Simulation summary

Nb [Im-3m], interstitial H paired with interstitial N, 108-site cell, pair separation 2.17 Å, 3 common host neighbours, H with 4 and N with 6 Nb neighbours
functional: RPBE on rescaled r2SCAN geometries
remark: not checked against measurements; the interaction reaches far, so further shells and periodic images may matter
binding energy E_b (positive values indicate an attractive interaction): -0.420 eV

BN, PKA on the B sublattice, hexagonal BN structure, bonded to 3 N, 192-atom cell at 0 K, at r2SCAN+rVV10's lattice, kicked about 3° off [10-10], 59° from pointing at a bonded neighbour, on a line that passes 0.1 Å from the N atom 2.9 Å ahead, one trajectory after a recoil of 67.5 eV
functional: HSE06 on r2SCAN geometries
remark: not checked against measurements
stored energy of the relaxed damage: 9.43 eV

aqueous F⁻-assisted H2O2 oxidation of the Si-Si bond of SiF3-SiH3, a cluster model for silicon, alternative pathway (not the lowest found), stepwise oxidation, +3 explicit H2O, 1 M etchant preassociated
functional: DLPNO-CCSD(T)/CBS//B3LYP-D4 plus ωB97M-V/SMD solvation
remark: this method missed its lab check
maximum Gibbs energy rise from the reactants or any minimum to a later transition state at 25 °C: 32.5 kJ/mol

one Sr atom on free-standing monolayer 1T-TiS2 with two S vacancies, one in each face and as close as they can be, at the transition state for passing through
functional: r2SCAN+rVV10
distance from the sheet's mid-plane: 0.13 Å
Bader charge of Sr: 1.50 e
shortest Sr–S distance d_min: 2.82 Å
shortest Sr–Ti distance d_min: 3.20 Å
deformation energy of the sheet: 2.66 eV

amorphous Ga2O3, Ga atom (bonded to 4 O; 2.72 Å from the defect) at an O vacancy (charge +2; the missing O was bonded to 3 Ga; nearest metals Ga at 1.6 Å, Ga at 2.5 Å, Ga at 2.7 Å, Ga at 3.2 Å and Ga at 3.3 Å)
functional: r2SCAN meta-GGA
remark: not checked against measurements; a learned potential made the glass; without the cell's charged background, about 0.2 eV higher per unit of positive charge; with the core hole its sign may differ
Ga 1s BE shift (initial state only) vs. mean Ga BE of the defect-free film: 0.77 eV
change in the atom's initial-state Ga 1s binding energy on introducing the defect: 0.56 eV

O vacancy with 2 H atoms added near the interface between orthorhombic HfO2(100) and amorphous SiO2, offset 0.3 Å from interface no. 1 toward the interior of the orthorhombic HfO2
functional: TASK
remark: one site in one model; shallow levels aren't counted; the passivant doesn't stay bonded at the defect; includes a wider rearrangement of the stack; its depth differs with its charge
favoured charge state with the Fermi level at the valence band edge of orthorhombic HfO2: 4 e
equilibrium defect charge state for E_F at the orthorhombic HfO2 CBM: 0.00 e

Nb2N [P-31m], Mn at the N position (Mn_N), most stable of the symmetry-inequivalent sites
functional: r2SCAN meta-GGA
Bader charge on Mn: -1.32 e
magnetic moment on the Mn atom: 0 μB
V_rel: 12.5 Å3
closest Mn-Nb contact: 2.33 Å

Al0.67Sc0.33N in the wurtzite structure with 2.08% C and 2.08% O anion substitution, relaxed lattice parameters and positions (zero stress), one Al32Sc16CN46O SQS, no configurational averaging
functional: HSE06 on r2SCAN+rVV10 geometries
remark: this method missed its lab check
calculated energy gap (counting any defect levels): 3.76 eV

cubic Y2O3, vanadium at the Y position, at the Y site with 6 O neighbors (average distance 2.28 Å), spin moment 2 μB in the 0 charge state and 3 μB in the -1 charge state
functional: DD-r2SCAN
configuration coordinate displacement ΔQ for the 0/-1 transition: 1.83 amu^½ Å
maximum displacement of any atom between the q = 0 and q = -1 geometries: 0.16 Å

W in place of one Si atom 5.0 Å below the Si/Ti-terminated TiSi(210) surface, axes b < c < a
functional: RPBE on rescaled rev-vdW-DF2 geometries
remark: the same calculation in rev-vdW-DF2 missed its lab check on pure metals
W_Si defect formation energy with chemical potentials from solid W and solid Si: 3.12 eV

amorphous InGaO_x (In/Ga = 1/5), Ga atom (bonded to 4 O; 3.50 Å from the defect) at an O vacancy holding one H (charge -1; as H on metal; the missing O was bonded to 3 Ga; nearest metals Ga at 1.8 Å, Ga at 1.8 Å, Ga at 2.6 Å, Ga at 3.4 Å and Ga at 3.5 Å)
functional: HSE06 on r2SCAN geometries
remark: such values missed their lab check; a learned potential made the glass; metals trap two of the electrons, and in HSE06 such forms are almost never as stable as charge +1; includes a lasting rearrangement of the glass
⁷¹Ga quadrupole coupling C_Q (eQV_zz/h): 19.2 MHz

hydrogen transfer to the surface (Si3H8* → SiH3SiH2SiH2* + H*) on Si-terminated NiSi2(111) with an initial Si adatom density of 15.6 nm⁻², slab area 1.15 × 10⁻¹⁴ cm² per cell
functional: optB88-vdW//rev-vdW-DF2
remark: the same calculation in rev-vdW-DF2 missed its lab check on clean surfaces' barriers
energy barrier for the surface reaction from the adsorbed initial state: 0.82 eV
energy of the activated complex relative to the reactant in the gas phase: 0.28 eV
ΔE_a,app (covered − clean), with gas-phase reference states: 0.09 eV

subsurface interstitial N under the stepped Ru(10-15) surface, 1.0 N atoms/nm², most stable site up to 2.15 Å deep
functional: rev-vdW-DF2
maximum host-atom displacement: 0.87 Å
energy cost of distorting the host lattice: 1.78 eV

Zn2SnO4 (P4122) containing 7.7×10²⁰ cm⁻³ substitutional Ga on Zn sites (3.12% site fraction), neutral dopant in a periodic supercell, site coordinated by 6 O, undoped r2SCAN lattice parameters, site symmetry 2, without SOC
functional: r2SCAN meta-GGA
remark: the same calculation in HSE06 missed its lab check; another form is close in energy, and other methods may prefer it
calculated electron-induced band gap change in the pristine host (jellium model, equal carrier density): -0.010 eV
optical gap widening in a charged cell of the undoped host with as many extra electrons and a uniform positive background: 0.955 eV
optical effective mass of the undoped host with the same number of electrons added in a jellium background: 0.398 m_e
bare plasma frequency ω_p of the dopant-free host with equally many electrons in jellium: 1.63 eV

one NH3 molecule on a suspended 1H-MoS2 monolayer with a MoS₆ vacancy (one Mo plus its six S neighbours), at the saddle point for passage through the sheet
functional: r2SCAN+rVV10
remark: the gas bonds to the opening on its way, and may stay there; the molecule can also react with the sheet
harmonic frequency of the guest's 7th highest mode (frozen sheet): 541 cm^-1
harmonic frequency of the guest's 8th highest mode (frozen sheet): 521 cm^-1
harmonic frequency of the guest's 9th highest mode (frozen sheet): 310 cm^-1
harmonic frequency of the guest's 10th highest mode (frozen sheet): 213 cm^-1
harmonic frequency of the guest's 11th highest mode (frozen sheet): 116 cm^-1
imaginary frequency along the reaction coordinate with the sheet fixed: 177 cm^-1

phosphosilicate glass with one P to eight Si (modelled as Si32P4O74), reaction P-O + H2S → P-SH + H-O of one molecule with one P-O bond, at one 1.59 Å bond picked for a low transition state and for a low product, with the attacked P bonded to 4 O, and the leaving O to 1 P and 1 Si at an angle of 136° to the bond
functional: r2SCAN on r2SCAN+rVV10 geometries
remark: not checked against measurements; the glass is a bond-switching model
pre-reaction complex (PRC) formation energy from the free gas molecule and the empty glass host: -0.02 eV

ZrSiO4 [I41/amd], P on Si's site next to Y on Zr's site, charge +1, spin 1/2, about Cs symmetry, nucleus: Zr with 8 O at 2.06 to 2.28 Å, 2.28 Å from the atom with the most spin
functional: r2SCAN on HSE06 geometries
remark: the isotropic part lacks core polarization; in a test radical the isotropic part was over 25% off the all-electron value
axial hyperfine parameter b of ⁹¹Zr (defined by A∥ = a + 2b): 0.30 MHz

wurtzite AlN with Zn on 8.33% of the cation sites and Zr on 8.33% of the cation sites, (0001) film at +1% biaxial strain, one quasi-random Al40Zn4Zr4N48 cell, uniform polarization reversal through the layered hexagonal structure
functional: r2SCAN+rVV10
remark: not checked against measurements
polarization switching barrier: 292.0 meV per formula unit
total energy change on polarization reversal with the dopant configuration frozen: -0.3 meV per formula unit
spontaneous polarisation along c, taken as half the switched charge: 120.0 μC/cm2

zinc-blende GaP [F-43m], Si at the Ga position adjacent to Te at the P position (Si_Ga–Te_P), charge +1, spin 1/2, about C3v symmetry, nucleus: P with 4 Ga at 2.36 to 2.37 Å, 5.88 Å from the atom with the most spin, mean of 6 alike
functional: DD-PBE0 on HSE06 geometries
remark: this charge is never the stable one; rough, as it's sensitive to the k-mesh; the isotropic part lacks core polarization
isotropic component of the phosphorus-31 hyperfine tensor: 18.3 MHz
³¹P anisotropic hyperfine coupling constant b (A∥ = a + 2b): 1.08 MHz

bare rutile TiO2(110), etch step CHF3(g) → CHF2 (on 1 O and 1 Ti) + F (on 1 Ti) (CHF3 breaking its C-F bond), 1.15 nm² cell
functional: r2SCAN+rVV10
remark: not checked against measurements; sensitive to the slab's thickness
reactant adsorption energy before reaction (negative means binding): -0.67 eV
reaction energy from the separated reactants to the product: -1.88 eV

overall reaction WCl5 (g) + 5 SiH(CH3)3 (g) → W (s) + 5 SiCl(CH3)3 (g) + 5/2 H2 (g)
functional: ωB97M(2) with measured sublimation enthalpies
remark: the same calculation in ωB97M-V missed its lab check
reaction enthalpy at 298 K: -4.94 eV

reaction Ti(CH3CH(CH2)O)(CH3CH(CH3)O)3* → Ti(CH3CH(CH3)O)3* + CH3CH(CH2)O* on Si/Ti-terminated Ti5Si3(0001)
functional: optB88-vdW//rev-vdW-DF2
remark: this method puts whole depositions too far uphill; the program warned about an electronic state
reaction energy relative to isolated adsorbed species, without coadsorbate interactions: -0.90 eV

Ce(C2H6O7P2)(OH)(H2O)5⁺ (aq), dodecahedral, singlet, ligand bound by 2 phosphoryl O, protonated at alcohol O and phosphoryl O ×2; ligand, in any protonation state: 1-hydroxyethane-1,1-diphosphonate
functional: ωB97M-V/SMD//B3LYP-D4 with no outer waters
min. WBO(Ce–O_phosphoryl): 0.71
highest Wiberg bond order from Ce to the ligand's phosphoryl O: 0.73
Wiberg bond order of the Ce–hydroxide bond: 1.27
minimum Ce–water Wiberg bond order: 0.26
maximum Ce–OH₂ Wiberg bond index: 0.35

4H-SiC, Fe at the Si position (Fe_Si), hexagonal Si site, spin moment 3 μB in charge state +1 and 4 μB in charge state 0
functional: HSE06 hybrid DFT
remark: the spin is unsure; such barriers missed their lab check, and real ones can be far lower
Marcus barrier height for hole trapping at the defect with charge 0: 0.03 eV

reaction Mo(N(CH3)2)4(NH3)* → Mo(N(CH3)2)3(NH3)* + N(CH3)2* on Mo/N-terminated β-Mo2N(001)
functional: harmonic transition-state theory on r2SCAN+rVV10//rev-vdW-DF2
remark: the same calculation in rev-vdW-DF2 missed its lab check on barriers; may include the slab's own magnetism; only an estimate, as no saddle converged
log10(k_f/s⁻¹) at 200 °C: 9.0
log10(k_f/s⁻¹) at 300 °C: 9.7
log10(k_f/s⁻¹) at 400 °C: 10.2

polar orthorhombic (Pca21) Hf0.5Zr0.5O2 with Sn on 6.25% of the cation sites, clamped to the polar phase's (111) plane at 0% biaxial strain, in its own lowest orientation, one quasi-random Hf15Zr15Sn2O64 cell
functional: GGA-PBEsol
remark: not checked against measurements
pseudocubic lattice parameter, shortest axis: 5.031 Å
b_pc (a_pc ≤ b_pc ≤ c_pc): 5.057 Å
largest pseudocubic lattice parameter: 5.250 Å

m-HfO2, Ta at the Hf position adjacent to the N interstitial (Ta_Hf–N_i), charge -3, spin 1/2, about C1 symmetry, nucleus: Ta with 6 O at 1.98 to 2.33 Å and 1 N at 2.10 Å, part of the defect and with the most spin
functional: PBEsol on HSE06 geometries
remark: transition-metal guests' couplings missed their lab check; the orbital term is left out, and may be large; the isotropic part lacks core polarization
tantalum-181 axial hyperfine constant (A∥ − a)/2: 50.4 MHz

Sc/P co-substituted HfO2 (monoclinic, P21/c) with cation fractions of 3.12% and 3.12%, respectively, relaxed lattice parameters and positions (zero stress), one Hf30ScPO64 SQS, no configurational averaging
functional: r2SCAN+rVV10
remark: not checked against measurements
isotropic aggregate bulk modulus, (K_V + K_R)/2: 213 GPa
arithmetic mean of the Voigt and Reuss shear moduli: 90 GPa

CuAu-I ordered InGaAs2 [P-4m2], Si on Ga's site, In and Ga in alternate (001) planes (the real alloy is mostly random), charge +1, D2d symmetry, local vibrational mode: the highest of 2, 2-fold degenerate
functional: r2SCAN meta-GGA
fractional contribution of the defect's silicon atom to the kinetic energy of the mode: 0.83
fractional contribution to the mode's kinetic energy from the largest contributor of 4 arsenic atoms 2.41 Å from the defect's silicon: 0.04
proportion of the vibrational mode's kinetic energy carried by an As neighbour 2.41 Å away from the Si of the defect (2nd greatest share of 4 such neighbours): 0.04
fraction of the mode's kinetic energy on an As atom 2.41 Å from the defect's Si (3rd largest fraction among 4 such atoms): 0.04
4th largest fractional contribution to the kinetic energy of the mode among the 4 arsenic atoms 2.41 Å from the defect's silicon atom: 0.04

pristine Re(0001), ordered monolayer of the phosphonic acid C4H11O3P (R-PO(OH)2 → RPO3H* + ½ H2, R = butyl), grafting density 4.36 molecules/nm², 2 per simulation cell
functional: BEEF-vdW on rev-vdW-DF2 geometries
remark: this kind of calculation missed its lab check; such changes were mostly too negative
change in work function after coating (Δφ): -2.45 eV

TaC [Fm-3m], [111] tensile deformation with full transverse and shear relaxation
functional: r2SCAN meta-GGA
remark: past the first instability in r2SCAN
true tensile stress at 12.5% strain: 52.7 GPa
true tensile stress at 15% strain: 61.0 GPa
true tensile stress at 17.5% strain: 68.2 GPa
true tensile stress at 20% strain: 74.6 GPa
true tensile stress at 22.5% strain: 80.1 GPa
true tensile stress at 25% strain: 84.6 GPa

SiH3SiH2 on F-precovered Mo(321) (10.8 F/nm²), slab area 1.11 × 10⁻¹⁴ cm² per cell
functional: optB88-vdW//rev-vdW-DF2
remark: the same calculation in rev-vdW-DF2 missed its lab check on clean surfaces; an adsorbed state may be short-lived
formation energy (reference species: SiH4(g), H2(g)): -0.73 eV